Calculated properties

[r2SCAN+rVV10] C₁₅H₁₂BrFN₂O₄ (space group P1): field gradient Vzz (Br) = 74.1 ×10²¹ V/m², field gradient's asymmetry (Br) = 0.11, quadrupole coupling size (Br) = 553 MHz, highest NQR line (Br) = 277 MHz, field gradient Vzz (F) = 28.3 ×10²¹ V/m², field gradient's asymmetry (F) = 0.06
[DFT (r2SCAN)] GeMnO (space group Pmn2₁): field gradient Vzz (Mn) = -1.24 ×10²¹ V/m², field gradient's asymmetry (Mn) = 0.51, quadrupole coupling size (Mn) = 9.88 MHz, highest NQR line (Mn) = 2.83 MHz, field gradient Vzz (Ge) = -15.6 ×10²¹ V/m², field gradient's asymmetry (Ge) = 0.37
[DFT (r2SCAN)] Ga₂Yb (space group P6₃/mmc): field gradient Vzz (Ga) = 3.72 ×10²¹ V/m², field gradient's asymmetry (Ga) = 0.00, quadrupole coupling size (Ga) = 15.4 MHz, highest NQR line (Ga) = 7.68 MHz
[r2SCAN+rVV10] AgBaLaSe₂Te (space group Cmcm): field gradient Vzz (La) = 4.04 ×10²¹ V/m², field gradient's asymmetry (La) = 0.95, quadrupole coupling size (La) = 20.1 MHz, highest NQR line (La) = 3.89 MHz, field gradient Vzz (Te) = -14.5 ×10²¹ V/m², field gradient's asymmetry (Te) = 0.19